At the hybrid DFT (HSE06) level, the complex formed by an Al dopant on a Hf site and an Al dopant on a Hf site (AlHf–AlHf) in ferroelectric orthorhombic HfO2 (charge -1, spin 1/2, about C1 symmetry, nucleus: Hf with 7 O at 2.03 to 2.30 Å, 2.2 Å from the atom with the most spin) (remark: this charge is never the stable one; the electron may be partly the host's own) shows an atomic spin population (Voronoi partitioning) of -0.007 electrons and a d contribution to the site's PAW-sphere spin magnetisation of -0.007 electrons.

According to hybrid DFT (HSE06), a silicon vacancy near the interface of SiO2 with the (001) surface of relaxed Si0.25Ge0.75 (1.0 Å into the Si0.25Ge0.75 from interface 1, at a site bonded to 1 Ge + 1 O + 2 Si) (remark: one site in one model; one charge is only metastable; includes a wider rearrangement of the stack; its rebonding leaves an atom further out short of a bond; this method missed its lab check) has an ε(+2/+1) − E_VBM, Si0.25Ge0.75 of -0.76 eV, a thermodynamic transition level (+2/+1), energy below the conduction band edge of Si0.25Ge0.75 of 1.59 eV, a (+2/+1) charge transition level above the a-SiO2 VBM of 3.60 eV and a trap depth below the conduction band of amorphous SiO2, +2/+1 transition of 3.87 eV.

At the RPBE level, a single Mo adatom on Al(111) with 0.25 ML Ge substituted into the top layer (remark: the same calculation in r2SCAN+rVV10 missed its lab check on metal adatoms; the adatom is metastable, as it's lower once it enters or rearranges the surface; functionals disagree on its spin; the added element's arrangement is assumed) shows an adatom adsorption energy, E_ads = E(slab+atom) − E(slab) − E(atom) of -2.930 eV.

According to hybrid DFT (HSE06), a Ce dopant on an Y site (CeY) in YAG (Y3Al5O12) [Ia-3d] (remark: less sure for a partly filled d or f shell; a charge may not be stable; the carriers may be the host's own; the host's gap may be too narrow; not checked against measurements) has a (0/−) acceptor level above the valence band of 6.18 eV and a (0/−) acceptor level below the conduction band of 0.10 eV.

According to r2SCAN ΔSCF, an O atom (neighbours In at 2.11 Å (which has 6 O), In at 2.11 Å (5 O), In at 2.15 Å (6 O); 2.52 Å from the defect) at an O vacancy holding one H (charge -1; as H on metal; the missing O was bonded to 2 In and 2 Zn; nearest metals Zn at 1.8 Å, Zn at 2.0 Å, In at 2.1 Å, In at 2.6 Å and Zn at 3.8 Å) in amorphous InGaZnO4 (remark: not checked against measurements; a learned potential made the glass; it may ionize in a larger cell; metals trap two of the electrons, and in HSE06 such forms are almost never as stable as charge +1; without the cell's charged background, about 0.2 eV higher per unit of positive charge) has an O 1s XPS binding energy shift vs. the mean over O atoms in the defect-free film of -0.98 eV.

According to B3LYP-D4/C-PCM, the first intermediate in the aqueous cleavage of the Si-O bond of SiF3-OGa(OH)2(H2O) (a cluster model of a silicate of Ga) by HF2⁻ (3 further explicit waters, etchant at 1 mol/L, associative path; at this point: adduct) has a Si-O bond distance (bond to the leaving group) of 1.627 angstrom.

At the HISS + one-dimensional multiphonon theory with HSE06 coupling level, the complex formed by an Al dopant on a Si site and a N vacancy (AlSi–VN) in beta-Si3N4 (on N bonded to 3 Si at 1.73 Å on average, magnetization 0 μB per cell at charge 0 and 1 μB per cell at charge -1) (remark: from an extrapolated curve; such values missed their lab check badly, and real capture can be far faster) shows a σn(T = 300 K) for direct multiphonon capture of an electron at a defect of charge 0 of 1.2e-18 cm².

At the r2SCAN ΔSCF on r2SCAN+rVV10 geometries level, a Sb atom (in C2H6OSSb; bonded to O and S, and to O of the surface) of the adsorbed product of the step O-Sb(OEt)2* + H2S → O-Sb(OEt)(SH)* + EtOH (earlier: Sb(OEt)3 binds at O-H and loses OEt as EtOH) on hydroxylated α-cristobalite SiO2(101) (single silanols, 4.9 OH/nm²) (surface coverage 0.61 nm⁻²) (remark: its lab check passed, but had no case like this; its calibration, in a metal, may not carry over; the product may have lower forms; less sure, as electrons probably drifted into a level that the hole pulls down) shows a Sb 3d5/2 core-level binding energy (CLBE, from the surface's pre-adsorption vacuum level, aligned to one measured peak) of 536.21 eV.